{"formula": "low quartz (silica)", "case": "substitutional Al impurity at the Si site (Al_Si), charge 0, spin 1/2, about C1 symmetry, nucleus: Si with 4 O at 1.60 to 1.62 Å, 3.56 Å from the atom with the most spin", "xc": "PBEsol on HSE06 geometries", "remark": "HSE06, which gave the structure, may spread the hole too far; the isotropic part lacks core polarization", "isotropic hyperfine interaction with the ²⁹Si nucleus [MHz]": 2.83, "axial component b of the ²⁹Si hyperfine tensor (A∥ = a + 2b) [MHz]": -0.33}
{"formula": "low-density amorphous structure of InGaZnO₄ at 4.75 grams per cubic centimetre", "case": "In atom (bonded to 5 O at 2.07 to 2.17 Å), sample 8, generated by quenching, no defect introduced", "xc": "HSE06 on r²SCAN geometries", "remark": "such values missed their lab check, which had only other elements; a learned potential made the glass", "¹¹⁵In C_Q [MHz]": -117}
{"formula": "(0001) surface of ruthenium with all fcc hollow sites occupied by hydrogen atoms", "case": "(cyclopentadienyl)tris(dimethylamido)hafnium adsorbed, 1.01 nm² periodic slab, gas held at 10 Pa", "xc": "transition-state theory on r²SCAN+rVV10", "remark": "not checked against measurements; a lower, reacted state exists; another reaction may be faster", "log10 of the equilibrium fractional coverage by the intact molecule at 250 °C, ignoring reactions": -5.9}
{"formula": "free-standing HfO₂ slab (parent phase: polar orthorhombic Pca21, orientation: (010), cation layers: 2)", "case": "polar axis: c, adsorbed H₂O: 2 per face, cell area: 26 Å²", "xc": "r²SCAN+rVV10", "remark": "not checked against measurements", "film-center polar displacement along the bulk polar direction divided by the bulk polar displacement [%]": 98, "magnitude of the lateral cation–anion polar displacement at the film's mid-thickness [Å]": 0.282, "magnitude of the cation off-centring relative to the anions, perpendicular to the surface, at the centre of the film [Å]": 0.000}